r2SCAN+rVV10 run on C6H8Cl2N4 [C2/c] finished: electrons per atom (filled shells, Cl 3p) = 5.7, band centre from the valence band top (filled shells, Cl 3p) = -1.04 eV
r2SCAN+rVV10 run on ZrHI3 [Ima2] finished: electrons per atom (filled shells, Zr 4d) = 2.8, electrons per atom (filled shells, H 1s) = 1.1, band centre from the valence band top (filled shells, H 1s) = -3.52 eV, electrons per atom (filled shells, I 5p) = 5.2, band centre from the valence band top (filled shells, I 5p) = -1.63 eV
r²SCAN run on CaNb2Al4 [I4/mmm] finished: electrons per atom (filled shells, Nb 4d) = 4.5, band centre from the Fermi level (filled shells, Nb 4d) = -1.89 eV, electrons per atom (filled shells, Al 3p) = 2.3, band centre from the Fermi level (filled shells, Al 3p) = -2.71 eV
r²SCAN run on YGa2Ge [P4/mmm] finished: electrons per atom (filled shells, Ge 4s) = 1.4, band centre from the Fermi level (filled shells, Ge 4s) = -8.24 eV, electrons per atom (filled shells, Ge 4p) = 2.6, band centre from the Fermi level (filled shells, Ge 4p) = -3.12 eV
r²SCAN run on La2MgIn5 [I4/mmm] finished: electrons per atom (filled shells, In 5p) = 1.9, band centre from the Fermi level (filled shells, In 5p) = -2.29 eV
r²SCAN run on PuMgBe2H8 [P-3] finished: electrons per atom (filled shells, Pu 6d) = 1.7, band centre from the Fermi level (filled shells, Pu 6d) = -6.45 eV, electrons per atom (filled shells, Pu 5f) = 5.8, band centre from the Fermi level (filled shells, Pu 5f) = -0.76 eV, electrons per atom (filled shells, H 1s) = 1.1, band centre from the Fermi level (filled shells, H 1s) = -6.39 eV
r2SCAN+U run on Mn4OF6 [P42/nmc] finished: electrons per atom (filled shells, Mn 3d) = 5.1, band centre from the valence band top (filled shells, Mn 3d) = -2.21 eV, electrons per atom (filled shells, O 2p) = 5.3, band centre from the valence band top (filled shells, O 2p) = -3.02 eV, electrons per atom (filled shells, F 2p) = 5.7, band centre from the valence band top (filled shells, F 2p) = -4.96 eV
r2SCAN+rVV10 run on In2PaBr6 [P21/c] finished: electrons per atom (filled shells, In 5s) = 2.0, band centre from the valence band top (filled shells, In 5s) = -3.37 eV, electrons per atom (filled shells, In 5p) = 0.8, electrons per atom (filled shells, Pa 6d) = 2.3, electrons per atom (filled shells, Pa 5f) = 1.8, band centre from the valence band top (filled shells, Pa 5f) = -1.33 eV
r²SCAN run on La3Pt8Cu [R3m] finished: electrons per atom (filled shells, Cu 3d) = 9.8, band centre from the Fermi level (filled shells, Cu 3d) = -2.10 eV
r²SCAN run on TaNb14Ga [P4/mmm] finished: electrons per atom (filled shells, Ga 4p) = 2.4, band centre from the Fermi level (filled shells, Ga 4p) = -2.66 eV
r2SCAN+rVV10 run on EuUBr6 [C2/c] finished: electrons per atom (filled shells, Eu 5d) = 1.3, electrons per atom (filled shells, Eu 4f) = 6.7, band centre from the Fermi level (filled shells, Eu 4f) = -0.38 eV, electrons per atom (filled shells, U 6d) = 2.1, electrons per atom (filled shells, U 5f) = 2.9, band centre from the Fermi level (filled shells, U 5f) = -1.10 eV
r2SCAN+U run on Ba3Mn2Ge4O14 [C2] finished: electrons per atom (filled shells, Ba 5p) = 5.9, band centre from the valence band top (filled shells, Ba 5p) = -11.17 eV, electrons per atom (filled shells, Mn 3d) = 4.9, band centre from the valence band top (filled shells, Mn 3d) = -3.26 eV, electrons per atom (filled shells, Ge 4s) = 0.5, band centre from the valence band top (filled shells, Ge 4s) = -8.14 eV
r²SCAN run on Ca2Pd2Bi [Immm] finished: electrons per atom (filled shells, Pd 4d) = 9.6, band centre from the Fermi level (filled shells, Pd 4d) = -2.83 eV, electrons per atom (filled shells, Bi 6s) = 1.8, band centre from the Fermi level (filled shells, Bi 6s) = -11.29 eV, electrons per atom (filled shells, Bi 6p) = 4.2, band centre from the Fermi level (filled shells, Bi 6p) = -2.82 eV
r²SCAN run on YCu3Au2 [P6/mmm] finished: electrons per atom (filled shells, Y 4d) = 2.1, band centre from the Fermi level (filled shells, Y 4d) = -3.06 eV, electrons per atom (filled shells, Cu 3d) = 9.8, band centre from the Fermi level (filled shells, Cu 3d) = -2.79 eV, electrons per atom (filled shells, Au 5d) = 9.6, band centre from the Fermi level (filled shells, Au 5d) = -5.35 eV
r²SCAN run on La6Ag2Zn [P-3m1] finished: electrons per atom (filled shells, La 5d) = 2.4, band centre from the Fermi level (filled shells, La 5d) = -1.16 eV, electrons per atom (filled shells, La 4f) = 0.1, band centre from the Fermi level (filled shells, La 4f) = -0.80 eV, electrons per atom (filled shells, Ag 4d) = 9.7, band centre from the Fermi level (filled shells, Ag 4d) = -4.97 eV
r²SCAN run on CaNi2Ga2 [I4/mmm] finished: electrons per atom (filled shells, Ni 3d) = 8.9, band centre from the Fermi level (filled shells, Ni 3d) = -1.97 eV, electrons per atom (filled shells, Ga 4s) = 1.4, band centre from the Fermi level (filled shells, Ga 4s) = -6.69 eV, electrons per atom (filled shells, Ga 4p) = 2.6, band centre from the Fermi level (filled shells, Ga 4p) = -2.70 eV
r²SCAN run on Ta2Co2Pd [P4/mbm] finished: electrons per atom (filled shells, Ta 5d) = 4.0, band centre from the Fermi level (filled shells, Ta 5d) = -3.01 eV, electrons per atom (filled shells, Co 3d) = 7.9, band centre from the Fermi level (filled shells, Co 3d) = -2.31 eV, electrons per atom (filled shells, Pd 4d) = 9.2, band centre from the Fermi level (filled shells, Pd 4d) = -3.64 eV
r²SCAN run on Ti10Sn3Bi3 [P-62m] finished: electrons per atom (filled shells, Bi 6s) = 1.6, band centre from the Fermi level (filled shells, Bi 6s) = -12.14 eV, electrons per atom (filled shells, Bi 6p) = 3.7, band centre from the Fermi level (filled shells, Bi 6p) = -3.83 eV
r2SCAN+rVV10 run on Y6BiAs3P2 [C2/m] finished: electrons per atom (filled shells, Y 4d) = 1.9, electrons per atom (filled shells, Bi 6s) = 1.5, band centre from the Fermi level (filled shells, Bi 6s) = -10.69 eV, electrons per atom (filled shells, Bi 6p) = 3.8, band centre from the Fermi level (filled shells, Bi 6p) = -2.02 eV, electrons per atom (filled shells, As 4s) = 1.5
r²SCAN run on BaPtGeO6 [P312] finished: electrons per atom (filled shells, Ge 4p) = 0.9, band centre from the valence band top (filled shells, Ge 4p) = -4.75 eV, electrons per atom (filled shells, O 2p) = 4.9, band centre from the valence band top (filled shells, O 2p) = -2.97 eV
r²SCAN run on Nb2Cu [P4/nmm] finished: electrons per atom (filled shells, Nb 4d) = 4.3, band centre from the Fermi level (filled shells, Nb 4d) = -1.95 eV, electrons per atom (filled shells, Cu 3d) = 9.6, band centre from the Fermi level (filled shells, Cu 3d) = -3.53 eV
r²SCAN run on ZrPdZn4 [P6/mmm] finished: electrons per atom (filled shells, Zr 4d) = 3.7, band centre from the Fermi level (filled shells, Zr 4d) = -2.04 eV, electrons per atom (filled shells, Pd 4d) = 9.5, band centre from the Fermi level (filled shells, Pd 4d) = -3.35 eV, electrons per atom (filled shells, Zn 3d) = 10, band centre from the Fermi level (filled shells, Zn 3d) = -7.56 eV
r²SCAN run on CaYPd4 [F-43m] finished: electrons per atom (filled shells, Y 4d) = 2.0, band centre from the Fermi level (filled shells, Y 4d) = -2.50 eV, electrons per atom (filled shells, Pd 4d) = 9.4, band centre from the Fermi level (filled shells, Pd 4d) = -2.93 eV
r²SCAN run on Nd2GeO5 [P21/c] finished: electrons per atom (filled shells, Nd 5d) = 1.2, band centre from the valence band top (filled shells, Nd 5d) = -2.18 eV, electrons per atom (filled shells, Ge 4s) = 0.6, band centre from the valence band top (filled shells, Ge 4s) = -6.48 eV, electrons per atom (filled shells, Ge 4p) = 1.0, band centre from the valence band top (filled shells, Ge 4p) = -3.59 eV